First-principles data

| crystal | system | functional | remark | result |
|---|---|---|---|---|
| pristine Cu(110) | Si atom (in C3H9Si; bonded to 3 C, and to 2 Cu of the surface) of the adsorbed product of the step SiMe3(NMe2) → SiMe3* + NMe2*, adsorbed at a surface density of 0.93 × 10¹⁴ per cm² | r2SCAN ΔSCF on r2SCAN+rVV10 geometries | not checked against measurements; the product may have lower forms | core-level Si 2p3/2 binding-energy shift (relative to Si bonded to N and 3 C in gaseous SiMe3(NMe2), after adding the adsorbate-free surface's work function) -2.02 eV; initial-state part of the Si 2p3/2 shift (relative to Si bonded to N and 3 C in gaseous SiMe3(NMe2), after adding the adsorbate-free surface's work function) 0.75 eV; final-state (screening) part of the Si 2p3/2 shift (relative to Si bonded to N and 3 C in gaseous SiMe3(NMe2), after adding the adsorbate-free surface's work function) -2.77 eV |
| bare (100)-oriented germanium surface with asymmetric dimers in a primitive (2×2) pattern | Si atom (bonded to N and 3 C; one of 2 alike) of intact adsorbed SiMe3(NHSiMe3), adsorbed at a surface density of 0.78 × 10¹⁴ per cm² | HSE06 ΔSCF on r2SCAN+rVV10 geometries | not checked against measurements | Si 2p3/2 core-level binding energy shift relative to Si bonded to N and 3 C in SiMe3(NHSiMe3) vapor 0.20 eV |
| fluorinated monoclinic HfO2(-111), with 18.3 F per nm² | Si atom (bonded to 3 H and N) of intact adsorbed SiH3(NiPr2), coverage 0.76 per nm² | HSE06 ΔSCF on r2SCAN+rVV10 geometries | not checked against measurements; the surface is metastable, as it has a lower form; a bond of the surface opens | Si 2p3/2 core-level shift (CLS) referenced to Si coordinated by 3 H and N in gas-phase SiH3(NiPr2) 0.48 eV |
| clean (10-10)-oriented GaN surface | Si atom (in H7NSi3; bonded to 2 H and N, and to N of the surface; one of 2 alike) of reacted trisilylamine (split into H7NSi3 (on N) and 2 × H (on Ga)), adsorbed at a surface density of 1.01 × 10¹⁴ per cm² | HSE06 ΔSCF on r2SCAN+rVV10 geometries | not checked against measurements; other products may be lower | Si 2p3/2 core-level shift (CLS) referenced to Si coordinated by 3 H and N in gas-phase SiH3(NSi2H6) -0.59 eV |